According to r²SCAN-L, Ac4Se3SBr4 (I-42m) (remark: doubtful: it includes the strain energy of another functional's geometry) has an alloy formation enthalpy from the P4/nmm parent compounds AcSBr and AcSeBr of 3.804 meV/atom.
According to PBEsol, tetragonal ordered Hg0.6Zn0.4Te (I-4m2) (+2.4% uniaxial strain along [001]) has a strain-induced change in total energy of 1.686 meV/atom and an applied uniaxial stress (σ > 0 for tension) of 0.731 GPa.
At the r2SCAN level, Pb4Se2STe (Cm) (+2% uniaxial strain along [001]) shows a V/N of 30.4 Å³ per atom.
According to PBEsol, Zr2CuAl (I4/mmm) (remark: without LO-TO splitting) has a highest-frequency Γ mode without LO–TO splitting of 338 1/cm.
According to r2SCAN, hexagonal NaMgP (P-6m2) has a V/N of 23.8 Å³ per atom.
At the WC level, cubic LiMgHgSb (F-43m) shows a polycrystalline shear modulus in the Voigt-Reuss-Hill approximation of 23.58 GPa, a Young's modulus (Voigt–Reuss–Hill average) of 60.81 GPa, a c11 of 103.3 GPa, a c12 of 20.48 GPa and a c44 of 15.88 GPa.
At the LDA level, rhombohedral graphite (carbon) (+1.12% shear strain between [1-100] and [11-20]) (remark: without LO-TO splitting) shows a highest-frequency Γ mode without LO–TO splitting of 1596 1/cm. In the lab, unstrained C (diamond, Fd-3m) shows a highest zone-centre phonon of 1331 cm⁻¹ (Raman).
At the MACE-MPA-0 (machine-learned potential) level, rhombohedral CaCrF6 (R-3m) (on the lattice of SrCrF6) (remark: without LO-TO splitting) shows a highest-frequency Γ mode without LO–TO splitting of 544 1/cm.
At the PBEsol level, tetragonal ordered Hf0.25Zr0.75MoN (I4mm) shows an E_form of -1.26 eV per atom.
At the HSE12 level, cubic MoPdNi4 (F-43m) shows a frequency of the lowest Γ-point optical mode (negative values denote imaginary frequencies) of -121.9 1/cm.
According to r2SCAN, tetragonal CdIn2GeAs4 (I-42m) (remark: without LO-TO splitting) has a highest-frequency Γ mode without LO–TO splitting of 253 1/cm.
According to r²SCAN+rVV10, Mg2MnI6 (C2/m) (on the lattice of Mg2CaI6) has a maximum local spin moment of 4.665 μB.
At the vdW-DF2 level, monoclinic HfSnSe4 (P2/m) (remark: without LO-TO splitting) shows a highest-frequency Γ mode without LO–TO splitting of 195 1/cm.
According to PBEsol, monoclinic Cd4MgZnSe5Te (Cm) has a calculated direct gap E_g,dir of 0.658 eV.
According to PET-OMat-S (machine-learned potential), monoclinic Ag3ScIn2Se6 (C2/m) has a transverse acoustic velocity v_T in polycrystalline form of 1.354 km s⁻¹ and a Debye temperature Θ_D from the average sound velocity of 149.7 K.
At the r²SCAN+rVV10 level, orthorhombic HfZrCoNi (Amm2) (-2% biaxial strain in the (001) plane) shows a V/N of 15.6 Å³ per atom.
At the HSE06 level, orthorhombic PbSiO4 (P222_1) shows an E_form of -1.64 eV per atom.
At the HSE06 level, tetragonal LuCuNO (P4/mmm) shows an E_form of -1.19 eV per atom.
At the r2SCAN level, calcium titanate-type magnesium aluminium oxide shows an energy difference ΔE with respect to the Fd-3m phase of 96.15 meV/atom.
At the r2SCAN level, Re3Sn (Pm-3n) shows an E_form of 0.69 eV per atom.
According to HSE06, tetragonal NbPtSi2 (P4/nmm) has a frequency of the lowest Γ-point optical mode (negative values denote imaginary frequencies) of 73.00 1/cm.
According to PET-OMat-S (machine-learned potential), tetragonal CaRu2P2 (I4/mmm) (on the lattice of YbRu2P2) (remark: without LO-TO splitting) has a highest-frequency Γ mode without LO–TO splitting of 420 1/cm.
According to WC, tetragonal RhIrCu6 (P4/mmm) (remark: doubtful) has a density of states N(E) averaged over approximately E_F ± 0.2 eV of 0.785 states/eV per atom.
At the r2SCAN level, monoclinic zirconium(IV) molybdate (C2/c) (+2% uniaxial strain along [100], other dimensions held) shows a calculated direct gap E_g,dir of 3.366 eV.